Computed values

Task: estimate the ωB97M-V without VV10//ωB97X-D3(BJ) result for gaseous RuF2Cl (name: chlorodifluororuthenium).
Answer: total dipole moment 2.12 D

Q: What does DFT (PBEsol) give for the band of the bend of OH bonded to Si (the 2nd highest in wavenumber of 3 such; one mode per cell) at the reacting site after the step O-H* + Si(nPr)(OMe)3 → O-Si(nPr)(OMe)2* + MeOH on (101)-oriented alpha-cristobalite SiO$_2$ with 4.9 Q3 Si-OH surface sites per nm² (lateral cell size 1.6 nm²) (remark: such values missed their lab check in r2SCAN+rVV10; the product may have lower forms)?
A: The harmonic vibrational frequency is 1025 1/cm.

Q: What does ωB97M-V//ωB97X-D3(BJ) give for the ionizing electron–HfF(NH$_3$) collision producing HfF + NH$_3$⁺ + 2e in the gas phase (remark: not checked against measurements)?
A: The 0 K thermochemical threshold energy is 10.97 eV.

Q: What does ωB97X-D3(BJ) give for the gas-phase abstraction Ru(C2H5)Cp(CO)2 + Cl → Ru(C2H4)Cp(CO)2 + HCl?
A: The partial atomic charge (Hirshfeld) on Ru in product 1 is 0.32 e, the Cl–H internuclear separation for the new bond in the second-listed product is 1.28 Å, the Mayer bond order between the newly bonded Cl and H atoms in the second product is 0.99 and the Hirshfeld atomic charge of Cl in the second reaction product is -0.13 e.